clean (111) facet of Cu, reaction AlEt3 → C6H14Al* + H* (by C-H scission; AlEt3 = triethylaluminium) at a full inhibitor layer of aniline (bound by aniline → C6H6N* + ½ H2; 5.4 per nm²), less one molecule per cell,, 1.48 nm² cell, gas at 10 Pa / transition-state theory on rev-vdW-DF2//r2SCAN+rVV10 (remark: not checked against measurements; with estimated vibrations) / activation energy of the reaction from the adsorbed state, from the local Arrhenius slope at 250 °C 1.11 eV / log k (base 10, k in s⁻¹) for the surface reaction from the adsorbed state at 250 °C 1.8 / log10 of the back-reaction rate constant in s⁻¹ at 250 °C 11.1 / log10 of the reactive sticking coefficient at 250 °C -10.7
bare TiN(100), reaction Ru(tmm)(CO)3 → Ru(tmm)(CO)2* + CO* (Ru(tmm)(CO)3 = tricarbonyl(trimethylenemethane)ruthenium) at a full inhibitor layer of p-toluidine (bound by toluidine → C7H8N* + ½ H2; 5.6 per nm²), 1.78 nm² cell, gas at 10 Pa / transition-state theory on rev-vdW-DF2//r2SCAN+rVV10 (remark: not checked against measurements; a surface atom is drawn up, over an unknown barrier; from a constrained structure, not a true saddle; its electronic state is in doubt; with estimated vibrations) / activation energy of the reaction from the adsorbed state, from the local Arrhenius slope at 250 °C 6.69 eV / log k (base 10, k in s⁻¹) for the surface reaction from the adsorbed state at 250 °C -53.1 / log10 of the reactive sticking coefficient at 250 °C -68.8
a-SiO2 (4.1 OH/nm²), reaction [C7H5O2]* + Ru(tmm)(CO)3 → [C7H5O2]Ru(tmm)(CO)2* + CO (Ru(tmm)(CO)3 = tricarbonyl(trimethylenemethane)ruthenium) at a full inhibitor layer of benzoic acid (bound by PhCOOH + OH* → C7H5O2* + H2O; 3.4 per nm²), 1.45 nm² cell, gas at 10 Pa / transition-state theory on rev-vdW-DF2//r2SCAN+rVV10 (remark: not checked against measurements; one patch of a glass that a learned potential made; the slab has a lower form; with estimated vibrations) / activation energy of the reaction from the adsorbed state, from the local Arrhenius slope at 250 °C 1.95 eV / log k (base 10, k in s⁻¹) for the surface reaction from the adsorbed state at 250 °C -6.9 / log10 of the back-reaction rate constant in s⁻¹ at 250 °C 8.5 / log10 of the reactive sticking coefficient at 250 °C -20.7
hydroxylated monoclinic HfO2(-111), with 2.3 terminal OH and 2.3 bridging OH per nm², reaction Mo(CO)6 → Mo(CO)5* + CO, 1.31 nm² cell, gas at 10 Pa / transition-state theory on ωB97M-V//r2SCAN+rVV10 (remark: r2SCAN+rVV10 missed its lab check on sticking probabilities; with estimated vibrations) / activation energy of the reaction from the adsorbed state, from the local Arrhenius slope at 250 °C 1.28 eV / log k (base 10, k in s⁻¹) for the surface reaction from the adsorbed state at 250 °C 1.0 / log10 of the back-reaction rate constant in s⁻¹ at 250 °C 2.0 / log10 of the reactive sticking coefficient at 250 °C -8.5
amorphous Si3N4 with 4.3 NH2 and 4.3 NH per nm², reaction [C2H3O2]* + MoCp2H2 → H* + [C2H3O2]MoH(C5H5)2 (MoCp2H2 = bis(cyclopentadienyl)dihydridomolybdenum) at a full inhibitor layer of acetic acid (bound by AcOH + NH2* → C2H3O2* + NH3; 4.3 per nm²), less one molecule per cell,, 1.16 nm² cell, gas at 10 Pa / transition-state theory on HSE06-D3(BJ)//r2SCAN+rVV10 (remark: not checked against measurements; a higher saddle may lie on the way; an unconfirmed saddle; its edge-sharing tetrahedra may be unusually reactive; one patch of a glass that a learned potential made; the slab has a lower form; with estimated vibrations) / activation energy of the reaction from the adsorbed state, from the local Arrhenius slope at 250 °C 3.09 eV / log k (base 10, k in s⁻¹) for the surface reaction from the adsorbed state at 250 °C -18.2 / log10 of the back-reaction rate constant in s⁻¹ at 250 °C -4.3 / log10 of the reactive sticking coefficient at 250 °C -27.6
clean (110) facet of W, reaction SiH(NMe2)3 → Si(NMe2)3* + H* (SiH(NMe2)3 = tris(dimethylamino)silane) at a full inhibitor layer of aniline (bound by aniline → C6H6N* + ½ H2; 2.7 per nm²), 1.48 nm² cell, gas at 10 Pa / transition-state theory on optB88-vdW//r2SCAN+rVV10 (remark: not checked against measurements; with estimated vibrations) / activation energy of the reaction from the adsorbed state, from the local Arrhenius slope at 250 °C 1.75 eV / log k (base 10, k in s⁻¹) for the surface reaction from the adsorbed state at 250 °C -6.5 / log10 of the back-reaction rate constant in s⁻¹ at 250 °C -4.2 / log10 of the reactive sticking coefficient at 250 °C -16.4
clean (0001) facet of Ru, reaction CCTBA → C12H9Co2O6* + H* (by C-H scission; CCTBA = dicobalt hexacarbonyl tert-butylacetylene) at a full inhibitor layer of aniline (bound by aniline → C6H6N* + ½ H2; 1.9 per nm²), less one molecule per cell,, 1.57 nm² cell, gas at 10 Pa / transition-state theory on r2SCAN+rVV10 (remark: not checked against measurements; with estimated vibrations) / activation energy of the reaction from the adsorbed state, from the local Arrhenius slope at 250 °C 0.15 eV / base-10 logarithm of the Arrhenius A factor for reaction from the adsorbed precursor state in s⁻¹ at 250 °C 13.1 / log k (base 10, k in s⁻¹) for the surface reaction from the adsorbed state at 250 °C 11.7 / log10 of the back-reaction rate constant in s⁻¹ at 250 °C 6.1 / log10 of the reactive sticking coefficient at 250 °C 0.0